First-principles data

CH3CH(CH3)NC(CH3)N* → CH3CH(CH3)NCCH3* + N* on Al/Cu-terminated θ-CuAl2(101)
functional: optB88-vdW//rev-vdW-DF2
remark: not checked against measurements; the surface itself rearranges
reaction energy with each species adsorbed separately: -0.19 eV

freestanding (101)-oriented Hf0.5Zr0.5O2 thin film 8 cation layers thick, cut from the ferroelectric orthorhombic Pca2_1 phase, polar direction c, Hf/Zr/Hf/Zr plane sequence, per 37 Å² cell the positive face gains 1 F⁻ and the negative face an equal number of H⁺
functional: HSE06 on r2SCAN+rVV10 geometries
remark: not checked against measurements; the bare film is only metastable
formation energy per pair of surface charges from the clean film and HF (negative when energetically favoured): -3.266 eV

BN (space group F-43m), C-Mg pair (C_B–Mg_B), most stable configuration of each charge state
functional: DFT-r2SCAN
remark: not checked against measurements
lowest principal value of the force dipole tensor at defect charge q = -2, Fermi level at the top of the valence band (positive when it dilates the crystal): 23.0 eV
intermediate principal component of the defect elastic dipole in charge state -2, Fermi energy at the valence-band maximum, positive for a defect that expands the host: 31.5 eV
largest eigenvalue of the defect force-dipole tensor at charge -2, with the Fermi level at the valence band edge (positive when the defect expands the lattice): 49.2 eV

low quartz (SiO2), Hg at the Si position (Hg_Si), charge -1, spin 1/2, about C2 symmetry, nucleus: O with 1 Si at 1.59 Å and 1 Hg at 1.98 Å, 1.98 Å from the atom with the most spin, mean of 2 alike
functional: r2SCAN on HSE06 geometries
¹⁷O quadrupolar coupling constant C_Q: -6.23 MHz
atomic spin population (Voronoi partitioning): 0.123 electrons

AlF3* → AlF2* + F* on Rh(100)
functional: harmonic transition-state theory on optB88-vdW//rev-vdW-DF2
remark: the same calculation in rev-vdW-DF2 missed its lab check on barriers
lg(k_fwd/s⁻¹) at 200 °C: 3.1
lg(k_fwd/s⁻¹) at 300 °C: 4.8
lg(k_fwd/s⁻¹) at 400 °C: 6.0
log10 of the backward rate constant in site⁻¹ s⁻¹ at 300 °C and unit coverages: 11.4
base-10 logarithm of the reactive sticking coefficient at 300 °C: -0.1

GaAs (F-43m) with Hg on 1.56% of the Ga sites (3.4×10²⁰ cm⁻³), periodic array of neutral dopants, at the undoped r2SCAN lattice, no spin-orbit coupling
functional: LAK on r2SCAN geometries
remark: not checked against measurements
L-valley energy relative to the conduction band minimum in the undoped host: 0.271 eV
doping-induced shift of the L valley relative to the conduction band edge: 0.007 eV

clean W(110) surface, one impact of a neutral 25 eV H atom, incident at 90° to the surface plane, undeflected path 0.87 and 0.84 Å from W atoms at the top and 2.1 Å below it, respectively, target temperature 0 K, depth increasing inward from the highest host atom
functional: r2SCAN molecular dynamics
remark: one trajectory, not a mean; leaves out the loss to the electrons, which may be larger
kinetic energy of the impinging particle at a simulation time of 55.2 fs: 23.65 eV

rutile TiO2 (space group P42/mnm), Tc at the Ti position (Tc_Ti), charge -1, spin 1, about D2h symmetry, nucleus: O with 2 Ti at 1.87 to 1.94 Å and 1 Tc at 2.05 Å, 2.05 Å from the atom with the most spin, mean of 4 alike
functional: r2SCAN on HSE06 geometries
¹⁷O quadrupolar coupling constant C_Q: -2.57 MHz
atomic spin population (Voronoi partitioning): 0.042 electrons